Calculated properties

Calculations on YSc₂AlN₄ (Cm) with RPA@r²SCAN yield a ΔEf of -1.7 eV atom⁻¹.
With BEEF-vdW, we obtain for TaW₂Cu (Fm3̄m) a ΔEf of 0.5 eV atom⁻¹.
With GAM, we obtain for YAu₂Al₂ (I4/mmm) (remark: doubtful: it relaxed to a cell whose proportions differ from the given one's by over 8%) a ΔEf of -0.2 eV atom⁻¹.
With hybrid DFT (HSE06), we obtain for ZrCrSi4C6 (Pmm2) (remark: doubtful: it includes the strain energy of another functional's geometry) a ΔEf of 0.0 eV atom⁻¹.
Calculations on ordered Cd₀.₂Hg₀.₈Te (I4̄) with DFT (LDA) (remark: doubtful: it includes the strain energy of another functional's geometry) yield a ΔEf of -0.1 eV atom⁻¹.
With PBEsol+SOC, we obtain for BaGe₂ (P6/mmm) a ΔEf of -0.5 eV atom⁻¹.
Calculations on Ru₄FeAl₃ (P4/mmm) with mBEEF yield a ΔEf of -0.7 eV atom⁻¹.
Calculations on ordered Ta₀.₅Nb₀.₅RuCo (Imm2) with DFT (r2SCAN) yield a ΔEf of -0.1 eV atom⁻¹.
Calculations on RbCuSe (P6₃/mmc) with hybrid DFT (HSE06) (remark: doubtful: it includes the strain energy of another functional's geometry) yield a ΔEf of -0.8 eV atom⁻¹.
Calculations on Co₅Pt₄ (I4/mmm) with DFT (LDA) (remark: doubtful: it includes the strain energy of another functional's geometry) yield a ΔEf of 0.0 eV atom⁻¹.
With SCAN, we obtain for MgGa2 (I4/mmm) (remark: doubtful: it includes the strain energy of another functional's geometry) a ΔEf of -0.1 eV atom⁻¹. Measurements on MgGa2 (phase not stated) find a formation enthalpy of -34.2 kJ/mol (referred to solid Mg and solid Ga).
With PET-MAD-S 1.6 (machine-learned potential), we obtain for NbSiSe (P4/nmm) (remark: doubtful: it includes the strain energy of another functional's geometry) a ΔEf of -0.8 eV atom⁻¹.